DFT results

## amorphous In-Ga mixed oxide with a molar In-to-Ga ratio of 1:2, Ga atom (bonded to 4 O; 3.36 Å from the defect) at interstitial H (charge -1; as H on metal; nearest metals Ga at 1.5 Å, Ga at 2.5 Å, Ga at 3.0 Å, Ga at 3.1 Å and Ga at 3.3 Å)
r²SCAN results
remark: such values missed their lab check; a learned potential made the glass; usually not the lowest form at this charge; the sign means little, as η is near 1
⁷¹Ga C_Q: -12.1 MHz
quadrupolar asymmetry parameter η_Q: 0.92

## amorphous In-Ga mixed oxide with a molar In-to-Ga ratio of 1:5, Ga atom (bonded to 4 O; 3.22 Å from the defect) at an O vacancy holding one H (charge +1; as H on metal; the missing O was bonded to 1 In and 2 Ga; nearest metals Ga at 1.6 Å, In at 2.3 Å, Ga at 2.7 Å, Ga at 2.9 Å and Ga at 3.2 Å)
r²SCAN results
remark: such values missed their lab check; a learned potential made the glass; includes a lasting rearrangement of the glass; the sign means little, as η is near 1
⁷¹Ga C_Q: -17.5 MHz
quadrupolar asymmetry parameter η_Q: 0.90

## amorphous Ga-Zn mixed oxide with a molar Ga-to-Zn ratio of 5:1, Ga atom (neighbours O at 1.86, 1.87 and 1.93 Å; H at 1.53 Å; nearest metal Ga at 2.81 Å; 1.53 Å from the defect) at interstitial H (charge -1; as H on metal; nearest metals Ga at 1.5 Å, Zn at 2.2 Å, Ga at 2.7 Å, Ga at 3.0 Å and Ga at 3.3 Å)
r²SCAN results
remark: such values missed their lab check; a learned potential made the glass; usually not the lowest form at this charge; includes a lasting rearrangement of the glass
⁷¹Ga C_Q: -32.2 MHz
quadrupolar asymmetry parameter η_Q: 0.71

## amorphous Ga2O3, Ga atom (bonded to 5 O; to 4 O without the defect; 3.41 Å from the defect) at an O vacancy (charge +2; the missing O was bonded to 3 Ga; nearest metals Ga at 1.8 Å, Ga at 2.1 Å, Ga at 2.4 Å, Ga at 2.8 Å and Ga at 3.3 Å)
LAK on r2SCAN geometries results
remark: such values missed their lab check; a learned potential made the glass; the structure isn't a minimum in HSE06; includes a lasting rearrangement of the glass
⁷¹Ga C_Q: -18.4 MHz

## amorphous In-Ga oxide (In:Ga = 3:1), Ga atom (bonded to 4 O at 1.85 to 1.89 Å), defect-free, quenched sample 7
LAK on r2SCAN geometries results
remark: such values missed their lab check; a learned potential made the glass
⁷¹Ga C_Q: -9.5 MHz

## a-In–Ga–Zn–O with cation ratio In:Ga:Zn = 3:2:1, Ga atom (bonded to 5 O; 4.00 Å from the defect) at interstitial H (charge -1; as a hydroxyl; nearest metals Ga at 2.4 Å, In at 2.5 Å, In at 2.8 Å, In at 3.0 Å and In at 3.6 Å)
LAK on r2SCAN geometries results
remark: such values missed their lab check; a learned potential made the glass; it may ionize in a larger cell; metals trap two of the electrons, and in HSE06 such forms are almost never as stable as charge +1
⁷¹Ga C_Q: 23.4 MHz

## amorphous Ga-Zn oxide (Ga:Zn = 2:1), Ga atom (bonded to 4 O; 2.13 Å from the defect) at an O vacancy holding one H (charge +1; as H on metal; the missing O was bonded to 2 Ga and 1 Zn; nearest metals Ga at 1.6 Å, Zn at 1.9 Å, Ga at 2.1 Å, Zn at 3.4 Å and Zn at 3.7 Å)
r²SCAN results
remark: such values missed their lab check; a learned potential made the glass
⁷¹Ga C_Q: 20.7 MHz
quadrupolar asymmetry parameter η_Q: 0.44

## a-In–Ga–Zn–O with cation ratio In:Ga:Zn = 1:2:1, Ga atom (neighbours O at 1.84, 1.85 and 1.86 Å; H at 1.62 Å; nearest metal Zn at 3.00 Å; 1.62 Å from the defect) at an O vacancy holding two H (charge +2; as one H on metal and a hydroxyl; the missing O was bonded to 2 Ga and 1 Zn; nearest metals Ga at 1.7 Å, Zn at 2.1 Å, Ga at 2.9 Å, Ga at 3.1 Å and Zn at 3.3 Å)
HSE06 on r2SCAN geometries results
remark: such values missed their lab check; a learned potential made the glass; includes a lasting rearrangement of the glass
⁷¹Ga C_Q: 12.3 MHz
quadrupolar asymmetry parameter η_Q: 0.85

## amorphous In-Ga oxide (In:Ga = 1:1), Ga atom (bonded to 4 O at 1.82 to 1.88 Å), defect-free, quenched sample 7
LAK on r2SCAN geometries results
remark: such values missed their lab check; a learned potential made the glass
⁷¹Ga C_Q: 10.4 MHz

## amorphous Ga-Zn mixed oxide with a molar Ga-to-Zn ratio of 1:5, Ga atom (bonded to 4 O; 3.51 Å from the defect) at interstitial H (charge -1; as H on metal; nearest metals Zn at 1.6 Å, Zn at 1.7 Å, Ga at 3.3 Å, Zn at 3.4 Å and Zn at 3.5 Å)
LAK on r2SCAN geometries results
remark: such values missed their lab check; a learned potential made the glass; usually not the lowest form at this charge; includes a lasting rearrangement of the glass
⁷¹Ga C_Q: 14.1 MHz

## amorphous In-Ga-Zn oxide (In:Ga:Zn = 1:1:2), Ga atom (with a share of the trapped electrons; neighbours O at 1.88, 1.89 and 1.90 Å; nearest metal In at 2.67 Å; 1.61 Å from the defect) at an O vacancy (charge 0; the missing O was bonded to 1 In, 1 Ga and 2 Zn; nearest metals Ga at 1.6 Å, In at 1.6 Å, Zn at 2.7 Å, Zn at 2.9 Å and Ga at 3.1 Å)
r²SCAN results
remark: such values missed their lab check; a learned potential made the glass; the sign means little, as η is near 1
⁷¹Ga C_Q: -13.7 MHz
quadrupolar asymmetry parameter η_Q: 0.90

## a-In–Ga–Zn–O with cation ratio In:Ga:Zn = 1:4:1, Ga atom (bonded to 5 O; 3.97 Å from the defect) at interstitial H (charge -1; as a hydroxyl; nearest metals Zn at 2.4 Å, Ga at 2.5 Å, In at 2.6 Å, Zn at 2.7 Å and Zn at 2.7 Å)
LAK on r2SCAN geometries results
remark: such values missed their lab check; a learned potential made the glass; it may ionize in a larger cell; metals trap two of the electrons, and in HSE06 such forms are almost never as stable as charge +1
⁷¹Ga C_Q: -7.4 MHz

## amorphous In-Ga mixed oxide with a molar In-to-Ga ratio of 2:1, Ga atom (bonded to 4 O; 2.40 Å from the defect) at interstitial H (charge -1; as H on metal; nearest metals In at 1.8 Å, In at 2.0 Å, Ga at 2.4 Å, Ga at 3.3 Å and Ga at 3.6 Å)
HSE06 on r2SCAN geometries results
remark: such values missed their lab check; a learned potential made the glass; usually not the lowest form at this charge
⁷¹Ga C_Q: -8.8 MHz

## amorphous Ga-Zn mixed oxide with a molar Ga-to-Zn ratio of 1:1, Ga atom (bonded to 4 O at 1.83 to 1.87 Å) (the higher in coupling of 2 such), defect-free, quenched sample 7
LAK on r2SCAN geometries results
remark: such values missed their lab check; a learned potential made the glass
⁷¹Ga C_Q: 18.1 MHz

## amorphous Ga-Zn mixed oxide with a molar Ga-to-Zn ratio of 1:2, Ga atom (bonded to 4 O; 2.70 Å from the defect) at interstitial H (charge -1; as H on metal; nearest metals Zn at 1.7 Å, Ga at 1.7 Å, Ga at 2.7 Å, Zn at 2.8 Å and Zn at 3.1 Å)
HSE06 on r2SCAN geometries results
remark: such values missed their lab check; a learned potential made the glass; usually not the lowest form at this charge
⁷¹Ga C_Q: 15.9 MHz

## amorphous In-Ga-Zn oxide (In:Ga:Zn = 2:1:2), Ga atom (bonded to 4 O at 1.84 to 1.89 Å), defect-free, quenched sample 5
r2SCAN with semicore states results
remark: such values missed their lab check; a learned potential made the glass
⁷¹Ga C_Q: 29.4 MHz

## a-In–Ga–Zn–O with cation ratio In:Ga:Zn = 5:1:6, Ga atom (bonded to 4 O; 3.14 Å from the defect) at interstitial H (charge -1; as H on metal; nearest metals In at 1.8 Å, Ga at 2.2 Å, Zn at 2.6 Å, Zn at 2.7 Å and Ga at 2.9 Å)
LAK on r2SCAN geometries results
remark: such values missed their lab check; a learned potential made the glass; usually not the lowest form at this charge; the sign means little, as η is near 1
⁷¹Ga C_Q: 22.8 MHz

## amorphous In-Ga-Zn oxide (In:Ga:Zn = 2:3:1), Ga atom (neighbours O at 1.88, 1.96, 1.97 and 1.98 Å; H at 1.66 Å; nearest metal Zn at 2.91 Å; 1.66 Å from the defect) at an O vacancy holding one H (charge +1; as H on metal; the missing O was bonded to 1 In, 2 Ga and 1 Zn; nearest metals Ga at 2.0 Å, Zn at 2.1 Å, In at 2.3 Å, Ga at 2.4 Å and Ga at 3.4 Å)
HSE06 on r2SCAN geometries results
remark: such values missed their lab check; a learned potential made the glass; includes a lasting rearrangement of the glass
⁷¹Ga C_Q: 20.7 MHz
quadrupolar asymmetry parameter η_Q: 0.74

## a-In–Ga–Zn–O with cation ratio In:Ga:Zn = 1:3:2, Ga atom (bonded to 4 O; 3.71 Å from the defect) at an O vacancy (charge 0; the missing O was bonded to 2 In and 2 Zn; nearest metals Zn at 1.4 Å, In at 1.8 Å, Zn at 2.3 Å, In at 3.1 Å and Zn at 3.2 Å)
r²SCAN results
remark: such values missed their lab check; a learned potential made the glass
⁷¹Ga C_Q: 5.7 MHz
quadrupolar asymmetry parameter η_Q: 0.67

## a-In–Ga–Zn–O with cation ratio In:Ga:Zn = 1:3:6, Ga atom (bonded to 4 O at 1.80 to 1.88 Å), defect-free, quenched sample 7
LAK on r2SCAN geometries results
remark: such values missed their lab check; a learned potential made the glass
⁷¹Ga C_Q: -14.5 MHz

## a-In–Ga–Zn–O with cation ratio In:Ga:Zn = 2:1:3, Ga atom (bonded to 5 O; 3.76 Å from the defect) at interstitial H (charge -1; as a hydroxyl; nearest metals Zn at 2.3 Å, In at 2.5 Å, Zn at 2.6 Å, In at 2.8 Å and In at 2.8 Å)
LAK on r2SCAN geometries results
remark: such values missed their lab check; a learned potential made the glass; it may ionize in a larger cell; metals trap two of the electrons, and in HSE06 such forms are almost never as stable as charge +1
⁷¹Ga C_Q: 10.4 MHz